DFT results

Calculations on YNd$_{2}$Tl$_{3}$Te$_{6}$ (space group C2/m) with r2SCAN+rVV10 yield an electrons per atom (filled shells, Tl 6s) of 1.9, a band centre from the valence band top (filled shells, Tl 6s) of -5.33 eV, an electrons per atom (filled shells, Tl 6p) of 1.0, an electrons per atom (filled shells, Nd 5d) of 1.9, an electrons per atom (filled shells, Y 4d) of 1.8 and an electrons per atom (filled shells, Te 5s) of 1.7.

With r2SCAN, we obtain for Ca3Mg4Pd4 (space group Immm) an electrons per atom (filled shells, Pd 4d) of 9.7 and a band centre from the Fermi level (filled shells, Pd 4d) of -3.02 eV.

Calculations on BaRb$_{6}$Cl$_{8}$ (space group Fm$\bar{3}$m) with r2SCAN+rVV10 yield an electrons per atom (filled shells, Rb 4p) of 6.0, a band centre from the valence band top (filled shells, Rb 4p) of -8.13 eV, an electrons per atom (filled shells, Ba 5p) of 6.0, a band centre from the valence band top (filled shells, Ba 5p) of -9.81 eV, an electrons per atom (filled shells, Cl 3p) of 5.8 and a band centre from the valence band top (filled shells, Cl 3p) of -0.34 eV.

With r2SCAN, we obtain for FeMnCrAs (space group F$\bar{4}$3m) an electrons per atom (filled shells, As 4s) of 1.6, a band centre from the Fermi level (filled shells, As 4s) of -13.07 eV, an electrons per atom (filled shells, As 4p) of 3.8 and a band centre from the Fermi level (filled shells, As 4p) of -5.64 eV.

Calculations on Ga$_{10}$NiSr$_{3}$ (space group Pmmm) with r2SCAN yield an electrons per atom (filled shells, Ni 3d) of 8.9, a band centre from the Fermi level (filled shells, Ni 3d) of -1.86 eV, an electrons per atom (filled shells, Ga 4s) of 1.1, a band centre from the Fermi level (filled shells, Ga 4s) of -6.53 eV, an electrons per atom (filled shells, Ga 4p) of 2.4 and a band centre from the Fermi level (filled shells, Ga 4p) of -2.83 eV.

Calculations on Ni$_{4}$Ca$_{2}$GeSi$_{3}$ (space group P$\bar{4}$m2) with r2SCAN yield an electrons per atom (filled shells, Ni 3d) of 8.9, a band centre from the Fermi level (filled shells, Ni 3d) of -2.28 eV, an electrons per atom (filled shells, Ge 4s) of 1.5, a band centre from the Fermi level (filled shells, Ge 4s) of -9.13 eV, an electrons per atom (filled shells, Ge 4p) of 3.2 and a band centre from the Fermi level (filled shells, Ge 4p) of -3.74 eV.

Calculations on BiCo$_{13}$La$_{6}$ (space group I4/mcm) with r2SCAN yield an electrons per atom (filled shells, Bi 6s) of 1.6, a band centre from the Fermi level (filled shells, Bi 6s) of -11.02 eV, an electrons per atom (filled shells, Bi 6p) of 3.7 and a band centre from the Fermi level (filled shells, Bi 6p) of -2.63 eV.

With r2SCAN+U, we obtain for SnCrF$_{4}$ (space group C2/c) an electrons per atom (filled shells, F 2p) of 5.6 and a band centre from the valence band top (filled shells, F 2p) of -6.13 eV.

Calculations on Ru$_{2}$Y$_{5}$Sb (space group I4/mcm) with r2SCAN yield an electrons per atom (filled shells, Sb 5p) of 3.9 and a band centre from the Fermi level (filled shells, Sb 5p) of -3.09 eV.

With r2SCAN, we obtain for Pb5(PO4)3Cl (space group P63/m) an electrons per atom (filled shells, O 2p) of 5.0, a band centre from the valence band top (filled shells, O 2p) of -2.94 eV, an electrons per atom (filled shells, Cl 3p) of 5.5 and a band centre from the valence band top (filled shells, Cl 3p) of -1.75 eV.

Calculations on Rh$_{6}$Mg$_{5}$P (space group Immm) with r2SCAN yield an electrons per atom (filled shells, Rh 4d) of 8.7, a band centre from the Fermi level (filled shells, Rh 4d) of -2.25 eV, an electrons per atom (filled shells, P 3p) of 3.5 and a band centre from the Fermi level (filled shells, P 3p) of -5.22 eV.

With r2SCAN, we obtain for PtTi$_{2}$Si$_{2}$ (space group C2/m) an electrons per atom (filled shells, Ti 3d) of 3.0, a band centre from the Fermi level (filled shells, Ti 3d) of -1.85 eV, an electrons per atom (filled shells, Pt 5d) of 9.0, a band centre from the Fermi level (filled shells, Pt 5d) of -4.81 eV, an electrons per atom (filled shells, Si 3p) of 3.1 and a band centre from the Fermi level (filled shells, Si 3p) of -4.11 eV.

With r2SCAN+U, we obtain for PuBaTlCl$_{6}$ (space group Cc) an electrons per atom (filled shells, Pu 5f) of 5.2, a band centre from the valence band top (filled shells, Pu 5f) of -0.61 eV, an electrons per atom (filled shells, Cl 3p) of 5.5 and a band centre from the valence band top (filled shells, Cl 3p) of -2.69 eV.

With r2SCAN+U, we obtain for FeMg$_{14}$CaO$_{16}$ (space group Pmmm) an electrons per atom (filled shells, Fe 3d) of 6.2, a band centre from the valence band top (filled shells, Fe 3d) of -3.30 eV, an electrons per atom (filled shells, O 2p) of 5.5 and a band centre from the valence band top (filled shells, O 2p) of -4.06 eV.

Calculations on RhPuAsH (space group P4/nmm) with r2SCAN yield an electrons per atom (filled shells, Pu 6d) of 2.3, an electrons per atom (filled shells, Pu 5f) of 5.4, a band centre from the Fermi level (filled shells, Pu 5f) of -0.97 eV, an electrons per atom (filled shells, Rh 4d) of 8.2, a band centre from the Fermi level (filled shells, Rh 4d) of -3.14 eV and an electrons per atom (filled shells, As 4s) of 1.4.

Calculations on TcTl$_{2}$Cl$_{4}$F$_{2}$ (space group C2/m) with r2SCAN+rVV10 yield an electrons per atom (filled shells, Tl 6s) of 1.9, a band centre from the valence band top (filled shells, Tl 6s) of -3.03 eV, an electrons per atom (filled shells, Tl 6p) of 0.5, a band centre from the valence band top (filled shells, Tl 6p) of -3.10 eV, an electrons per atom (filled shells, Tc 4d) of 4.9 and a band centre from the valence band top (filled shells, Tc 4d) of -3.02 eV.

Calculations on Mg5RhAu2In2 (space group P4/mbm) with r2SCAN yield an electrons per atom (filled shells, In 5p) of 2.7 and a band centre from the Fermi level (filled shells, In 5p) of -2.90 eV.

Calculations on AcAsS3 (space group Pna21) with r2SCAN+rVV10 yield an electrons per atom (filled shells, S 3p) of 4.6 and a band centre from the valence band top (filled shells, S 3p) of -2.92 eV.

Calculations on Na$_{2}$Np$_{2}$O$_{7}$ (sodium dineptunate) (space group C2/m) with r2SCAN+U yield an electrons per atom (filled shells, Np 6d) of 1.7, a band centre from the valence band top (filled shells, Np 6d) of -3.52 eV, an electrons per atom (filled shells, Np 5f) of 3.6, a band centre from the valence band top (filled shells, Np 5f) of -1.60 eV, an electrons per atom (filled shells, O 2p) of 4.5 and a band centre from the valence band top (filled shells, O 2p) of -2.50 eV.

Calculations on AlBa$_{4}$Ge$_{3}$ (space group Pmm2) with r2SCAN yield an electrons per atom (filled shells, Ge 4p) of 3.6 and a band centre from the Fermi level (filled shells, Ge 4p) of -1.92 eV.

With r2SCAN+rVV10, we obtain for Ba$_{6}$SbTe$_{2}$I$_{3}$ (space group C2/m) an electrons per atom (filled shells, Te 5s) of 1.8, a band centre from the Fermi level (filled shells, Te 5s) of -11.80 eV, an electrons per atom (filled shells, Te 5p) of 5.4, a band centre from the Fermi level (filled shells, Te 5p) of -3.56 eV, an electrons per atom (filled shells, I 5p) of 5.7 and a band centre from the Fermi level (filled shells, I 5p) of -5.53 eV.

Calculations on ZnIr$_{4}$Nb$_{3}$ (space group P4/mmm) with r2SCAN yield an electrons per atom (filled shells, Nb 4d) of 4.1, a band centre from the Fermi level (filled shells, Nb 4d) of -2.80 eV, an electrons per atom (filled shells, Ir 5d) of 8.0, a band centre from the Fermi level (filled shells, Ir 5d) of -3.07 eV, an electrons per atom (filled shells, Zn 3d) of 10 and a band centre from the Fermi level (filled shells, Zn 3d) of -7.11 eV.

With r2SCAN, we obtain for K6ZnO4 (space group P63mc) an electrons per atom (filled shells, K 3p) of 6.0, a band centre from the valence band top (filled shells, K 3p) of -13.30 eV, an electrons per atom (filled shells, Zn 3d) of 10, a band centre from the valence band top (filled shells, Zn 3d) of -4.40 eV, an electrons per atom (filled shells, O 2p) of 5.4 and a band centre from the valence band top (filled shells, O 2p) of -0.69 eV.

Calculations on CdP4 (space group P21/c) with r2SCAN yield an electrons per atom (filled shells, Cd 4d) of 10, a band centre from the valence band top (filled shells, Cd 4d) of -9.04 eV, an electrons per atom (filled shells, P 3p) of 3.6 and a band centre from the valence band top (filled shells, P 3p) of -4.54 eV.

With r2SCAN, we obtain for CrNi3 (space group I4/mmm) an electrons per atom (filled shells, Cr 3d) of 5.1, a band centre from the Fermi level (filled shells, Cr 3d) of -2.34 eV, an electrons per atom (filled shells, Ni 3d) of 8.8 and a band centre from the Fermi level (filled shells, Ni 3d) of -2.11 eV.

Calculations on ZnPdCe (space group P$\bar{6}$2m) with r2SCAN yield an electrons per atom (filled shells, Zn 3d) of 10 and a band centre from the Fermi level (filled shells, Zn 3d) of -7.21 eV.

With r2SCAN+rVV10, we obtain for ScLaCa$_{2}$Se$_{4}$ (space group P2/m) an electrons per atom (filled shells, La 5d) of 2.2, an electrons per atom (filled shells, La 4f) of 0.2, a band centre from the Fermi level (filled shells, La 4f) of -3.07 eV, an electrons per atom (filled shells, Sc 3d) of 1.8, a band centre from the Fermi level (filled shells, Sc 3d) of -2.81 eV and an electrons per atom (filled shells, Se 4p) of 5.0.

With r2SCAN+rVV10, we obtain for TlPbInBr6 (space group P-31c) an electrons per atom (filled shells, In 5s) of 0.9, a band centre from the valence band top (filled shells, In 5s) of -6.13 eV, an electrons per atom (filled shells, In 5p) of 1.5, an electrons per atom (filled shells, Br 4p) of 5.4 and a band centre from the valence band top (filled shells, Br 4p) of -1.83 eV.

Calculations on Ge$_{3}$SiO$_{8}$ (space group P3$_{2}$21) with r2SCAN yield an electrons per atom (filled shells, Ge 4s) of 0.5, a band centre from the valence band top (filled shells, Ge 4s) of -7.44 eV, an electrons per atom (filled shells, Ge 4p) of 1.0, a band centre from the valence band top (filled shells, Ge 4p) of -3.96 eV, an electrons per atom (filled shells, Si 3p) of 0.9 and a band centre from the valence band top (filled shells, Si 3p) of -3.90 eV.

With r2SCAN, we obtain for AlIr$_{2}$Ta$_{2}$Sb (space group I$\bar{4}$2d) an electrons per atom (filled shells, Sb 5s) of 1.5, a band centre from the valence band top (filled shells, Sb 5s) of -10.43 eV, an electrons per atom (filled shells, Sb 5p) of 3.5 and a band centre from the valence band top (filled shells, Sb 5p) of -4.03 eV.

Calculations on CoSeO4·5H2O (space group P-1, triclinic) with r2SCAN+U+rVV10 yield an electrons per atom (filled shells, Co 3d) of 7.2, a band centre from the valence band top (filled shells, Co 3d) of -2.06 eV, an electrons per atom (filled shells, H 1s) of 0.4, a band centre from the valence band top (filled shells, H 1s) of -7.58 eV, an electrons per atom (filled shells, Se 4p) of 1.4 and a band centre from the valence band top (filled shells, Se 4p) of -6.27 eV.

With r2SCAN+U+rVV10, we obtain for C$_{14}$H$_{28}$CoN$_{2}$O$_{12}$ (space group P$\bar{1}$) an electrons per atom (filled shells, N 2p) of 3.6, a band centre from the valence band top (filled shells, N 2p) of -4.82 eV, an electrons per atom (filled shells, H 1s) of 0.5, a band centre from the valence band top (filled shells, H 1s) of -6.59 eV, an electrons per atom (filled shells, Co 3d) of 7.2 and a band centre from the valence band top (filled shells, Co 3d) of -2.08 eV.